Crystal & Symmetry & System & Functional & Remark & Result \\
\hline
Co(iPr-amd)2 adsorbed on Co/Si-terminated CoSi(100) precovered with 1.9 N(CH3)2 per nm² & - & 1.56 nm² cell, iPr-amd: N,N'-diisopropylacetamidinate & RPBE//rev-vdW-DF2 & the same calculation in rev-vdW-DF2 missed its lab check on clean surfaces; close to its periodic image, so may depend on the cell's size; may be bound too weakly, as this method favours another spin & adsorption energy ΔE$_{ads}$ (exothermic negative) 2.26 eV; ΔE$_{ads}$ relative to the clean surface (positive = weaker adsorption) 2.51 eV \\
InP & F$\bar{4}$3m & ordered substitutional alloy with Bi occupying 1/8 of the P sites, neutral In8P7Bi cell of symmetry F-43m, in tension along [111], other stresses relaxed & r2SCAN & - & tensile stress (true) at 15% extension 10.6 GPa; tensile stress (true) at 16.2% extension 10.6 GPa; tensile stress (true) at 17.5% extension 10.2 GPa \\
α-Ga2O3 (R-3c) with Sb on 3.12% of the Ga sites (1.3×10²¹ cm⁻³) & - & periodic array of neutral dopants, at the undoped r2SCAN lattice, no spin-orbit coupling & r2SCAN & not checked against measurements & calculated E$_g$ (undoped host) 3.513 eV; calculated E$_g$ between filled and empty bands (doped supercell, sampled k-points) 1.270 eV \\
4-atom Sb cluster on Ru(0001) covered by a full monolayer of H in fcc hollow sites & - & lowest flat-lying form & r²SCAN+rVV10 & - & shortest Sb-Sb bond length in the cluster 3.15 Å; shortest adsorbate–Ru(surface) distance 2.61 Å; Bader charge transfer from the cluster to the support (positive when the cluster loses electrons) 1.16 e; total Hirshfeld spin moment of the cluster 0.0 μ_B; cluster–substrate binding energy excluding the relaxation of the detached cluster (positive = bound) 7.75 eV \\
bare W(110) & - & N atom (bonded to 2 C and Zr, and to W of the surface; one of 3 alike) of intact adsorbed Zr(NMe2)4, coverage 0.88 per nm² & PBEsol ΔSCF on r²SCAN+rVV10 geometries & not checked against measurements; at best metastable, as a reacted form is lower & N 1s XPS chemical shift vs. N bonded to 2 C and Zr in gas-phase Zr[N(CH3)2]4 (adsorbate-free surface work function added) 0.71 eV \\
Ge dangling bond backed by two Si and one Ge near the interface of SiO$_2$ on relaxed Si$_{0.5}$Ge$_{0.5}$(001) & - & 1.4 Å into the Si0.5Ge0.5 from interface 1, total charge 0, reaction: Ge-Cl + H2O → Ge-OH + HCl & HISS & one path at one site in one model; not checked against measurements & reaction energy (negative = exothermic) 0.80 eV \\
α-cristobalite SiO2(101) with 4.9 single silanols per nm² & - & reaction O-H* + Ge2H6 → O-GeH3* + GeH4 (first ligand exchange; GeH3 = germyl), 1.63 nm² cell & transition-state theory on HSE06-D3(BJ)//r²SCAN+rVV10 with a ωB97M-V cluster correction & r2SCAN+rVV10 missed its lab check on barriers & log10(r/s⁻¹) per free site from the gas at 1 Torr and 100 °C -20.9; log10(r/s⁻¹) per free site from the gas at 1 Torr and 200 °C -16.3; log10(r/s⁻¹) per free site from the gas at 1 Torr and 300 °C -13.3; log10(r/s⁻¹) per free site from the gas at 1 Torr and 400 °C -11.1; decadic logarithm of the unimolecular rate constant (s⁻¹) for reaction of the adsorbed complex at 100 °C -15.2; decadic logarithm of the unimolecular rate constant (s⁻¹) for reaction of the adsorbed complex at 200 °C -9.6 \\
clean Si(001)-2×1 & - & band of the twist of BH2 bonded to Si and Sn (mixed with the bend of SiH bonded to B, two Si and Sn; one mode per cell) at the reacting site after the step BH3(g) → BH2* + H* (at the two atoms of one dimer (bare Si and bare Sn)), 2.4 nm² cell & r²SCAN+rVV10 & the product may have lower forms & contribution of the assigned motion to the band 77 % \\
Cu & Fm-3m & cleavage through a sheet of Ir on Cu sites in the (100) plane, 3.92 Ir per nm² or 1 per 4 primitive cells of the plane, neutral cell, cut between atomic planes 1.79 Å apart, with Ir on the relaxed surface after cleaving & r2SCAN & - & QTAIM atomic charge q(Ir) -0.61 e; minimum Ir-Cu distance 2.526 Å; height h_Ir above the highest host surface atom -0.02 Å \\
Σ99 (771)[1-10] symmetric tilt grain boundary in rock-salt MgO & - & - & HSE06 & not checked against measurements; a lower structure may exist; the work of separation may be too high; may not be converged; may depend on the cell's size & work of separation 2.01 J m⁻² \\
Ti & P6$_3$/mmc & P at a vacancy trap site, P next to 12 Ti & r2SCAN & not checked against measurements & binding energy of interstitial phosphorus to the vacancy excluding ZPE (positive for attraction) 2.98 eV; E$_{bind}$(P_i–vacancy) incl. ZPE (attraction positive) 3.01 eV \\
monoclinic ZrO2 & P21/c & Ni on Zr's site, charge +2, spin 1, about C1 symmetry, nucleus: O with 3 Zr at 2.15 to 2.23 Å, 2.57 Å from the atom with the most spin & r²SCAN on HSE06 geometries & a lower, rearranged state exists & ¹⁷O C$_Q$ -11.1 MHz; Voronoi atomic spin population ρ 0.700 electrons \\
a-InGaZnO (In:Ga:Zn = 1:3:2) & - & Ga atom (bonded to 5 O; 3.38 Å from the defect) at an O vacancy holding one H (charge -1; as H on metal; the missing O was bonded to 2 In, 1 Ga and 1 Zn; nearest metals Ga at 2.1 Å, In at 2.2 Å, Zn at 2.2 Å, In at 2.4 Å and Zn at 3.2 Å) & r2SCAN & not checked against measurements; a learned potential made the glass; it may ionize in a larger cell; metals trap two of the electrons, and in HSE06 such forms are almost never as stable as charge +1; without the cell's charged background, about 0.2 eV higher per unit of positive charge; with the core hole its sign may differ & Ga 1s XPS binding energy shift (initial-state approximation) referenced to the mean of all Ga sites in the defect-free film -0.21 eV; change in the atom's initial-state Ga 1s binding energy on introducing the defect -0.14 eV \\
gas-phase dissociation PCl2(OSiMe3) → PCl(OSiMe3) + Cl & - & - & CCSD(T)//ωB97X-D3(BJ) & not checked against measurements & D_0 3.49 eV \\
GaSb & - & Li replacing Ga, in the growth that favours it most, with chemical potentials relative to the elements of -0.98 eV for Li and -0.42 eV for Ga & r²SCAN+rVV10 with HSE06 band edges & an unsure finite-size correction; not checked against measurements & defect formation energy at the valence band maximum (q = -2) 1.82 eV; defect formation energy with E$_F$ halfway between the VBM and CBM 0.94 eV \\
m-HfO$_2$(001) on a-SiO$_2$ & - & Hf atom (bonded to 6 O at 1.90 to 2.42 Å; 2.1 Å from the defect's centre; 1.5 Å into the monoclinic HfO2 from the interface) at an O vacancy (charge 0; 3.4 Å into the monoclinic HfO2 from the interface) in a stack & HSE06 & one small model of the interface & ground-state intrinsic atomic orbital (IAO) charge on the hafnium atom 1.27 e \\
Ta4N5 & I4/m & Ga on Ta's site & PBEsol on r²SCAN geometries & not checked against measurements & heat of solution of gallium (references: bulk Ga and bulk Ta) 3.35 eV \\
zinc-blende SiC (3C, F-43m) with 3.12% Be substitution on the Si sublattice (1.5×10²¹ dopants/cm³) & - & periodic array of neutral dopants, at the undoped r2SCAN lattice, site symmetry 3m, no spin-orbit coupling & HSE06 on r²SCAN geometries & not checked against measurements; another form is close in energy, and other methods may prefer it; its carriers are neither clearly free nor bound & band velocity relative to the undoped band's, corrected for the dopant array's band folding, valence band, at the level one hole per dopant would reach 0.98; unfolded valence-band spectral weight retained at the filling level for one hole per dopant atom 81 %; fraction of valence-band states on Be at the Fermi energy set by one hole per dopant 4.4 %; pristine-crystal projected weight of the VB on the substituted atom at the level one hole per dopant would reach 0.9 % \\
monoclinic HfO$_2$ & P2$_1$/c & N replacing O neighboring N replacing O, on the O site with 4 Hf neighbours at a mean 2.20 Å and the O site with 4 Hf neighbours at a mean 2.20 Å, net spin 1 μB at charge -1 and 0 μB at charge -2, in a metastable form at charge -2 & HISS & one charge is never the lowest (negative U); the pair isn't bound at some charges; the host also self-traps holes; from an extrapolated curve; such barriers missed their lab check, and real ones can be far lower & classical hole trapping barrier from configuration-coordinate potential energy curves, defect charge -2 before capture 0.65 eV \\
gaseous InH3(SMe2) & - & name: (dimethyl sulfide)trihydridoindium & binary-encounter-Bethe (BEB) theory on Hartree-Fock orbitals with an ωB97M-V threshold & this method missed its lab check & maximum of the total ionization cross section σ$_{ion}$(E) for electron collisions 14.6 Å² \\
Sc,W-codoped polar orthorhombic ZrO$_2$ (Pca2₁) with 12.5% Sc and 6.25% W on the cation sites & - & stress-free, one quasi-random Zr26Sc4W2O64 cell, single domain, axis 1 the long one and 3 along the polarization as counted from fluorite & r2SCAN & not checked against measurements & C11 287 GPa; C22 353 GPa; C33 360 GPa; C23 111 GPa; C13 74 GPa; C12 101 GPa \\
clean θ-TaN(0001) slab terminated in Ta & - & ordered monolayer of the carboxylic acid C5H10O2 (R-COOH → RCOO* + ½ H2, R = butyl), 5.38 molecules per nm², 2 per cell & BEEF-vdW on rev-vdW-DF2 geometries & not checked against measurements; the uncoated surface has a lower, rebuilt form; a carboxylate has bent over, and binds through its carbon too & monolayer formation energy per molecule from the uncoated substrate and the vapor (negative values favorable) -2.44 eV \\
LaAlO$_3$ (amorphous) & - & reaction Al-O + H2O → Al-OH + H-O of one molecule with one Al-O bond, mean over 3 typical bonds & rev-vdW-DF2 on r²SCAN+rVV10 geometries & barely checked against measurements; a learned potential made the glass; probably about 0.2 eV too low, to judge by coupled cluster on molecules; the search is unsure in glasses with a metal; many such bonds gave no path; at some sites the attacked bond doesn't fully break & saddle-point energy (isolated molecule + pristine glass taken as zero) 1.21 eV \\
a Ga dangling bond (backed by three N) with Zn in place of the Ga near the interface of SiO2 on the polar faces of GaN & - & 0.7 Å into the GaN from interface 1, the Ga face, (0001), of GaN against SiO2 & HSE06 & one site in one model; a hybrid's energy for a metal is a doubtful reference; not checked against measurements & passivation reaction energy (negative if exothermic) exchanging atoms with hcp Zn and α-Ga (Fermi level at mid-gap of GaN) 0.63 eV \\